First-principles data

Compound & Symmetry & System & Method & Remark & Result \\
\hline
TiTa$_2$Nb$_3$N$_6$ & P3m1, trigonal & biaxial ε$_∥$ = -1.6%, (0001) plane & PET-MAD-S 1.6 (machine-learned potential) & - & energy relative to the unstrained cell 11.35 meV/atom; mean in-plane stress, positive in tension -11.03 GPa \\
Hf$_4$Zr$_3$N$_7$ & R$\bar{3}$m, rhombohedral & +1% [0001] uniaxial strain & MACE-MPA-0 (machine-learned potential) & - & energy relative to the unstrained cell 0.983 meV/atom; uniaxial stress, positive in tension 2.641 GPa \\
CdZnTe2 & P3m1 & +2% biaxial strain in the (0001) plane & bond-order (force field) & - & energy relative to the unstrained cell 6.729 meV/atom; mean in-plane stress, positive in tension 1.687 GPa \\
WTiO$_4$ & Cmmm, orthorhombic & biaxial ε$_∥$ = +1%, (010) plane & DFT (r2SCAN) & doubtful & energy relative to the unstrained cell 4.329 meV/atom \\